First-principles data

According to r2SCAN, the bound H–vacancy pair, with the vacancy on the Si site, in MoSi2 (I4/mmm, No. 139) (hydrogen with 1 Mo and 4 Si in its coordination shell) (remark: not checked against measurements) has a binding energy of interstitial hydrogen to the vacancy excluding ZPE (positive for attraction) of 1.63 eV and an interstitial H–vacancy binding energy including zero-point energy (positive = attractive) of 1.70 eV.

At the PBEsol on rescaled r²SCAN geometries level, H trapped at a vacancy of N in Ta5N6 (P63/mcm) (H next to 4 Ta) (remark: not checked against measurements; the real crystal is probably full of vacancies, unlike this ideal one) shows a binding energy of interstitial hydrogen to the vacancy excluding ZPE (positive for attraction) of 1.28 eV and a H–vacancy binding energy (relative to interstitial H, positive for attraction, with r2SCAN ZPE correction) of 1.43 eV.

At the r2SCAN level, the bound H–vacancy pair, with the vacancy on the N site, in Nb4N3 (I4/mmm, No. 139) (lowest-energy N site, H coordinated to 6 Nb) (remark: not checked against measurements; a site further from the vacancy may bind it more) shows a binding energy of interstitial hydrogen to the vacancy excluding ZPE (positive for attraction) of 0.04 eV and an interstitial H–vacancy binding energy including zero-point energy (positive = attractive) of 0.01 eV.

At the r2SCAN level, H trapped at a vacancy of Si in Ti5Si3 (P63/mcm) (H next to 3 Ti) (remark: not checked against measurements) shows a binding energy of interstitial hydrogen to the vacancy excluding ZPE (positive for attraction) of 0.40 eV and an interstitial H–vacancy binding energy including zero-point energy (positive = attractive) of 0.34 eV.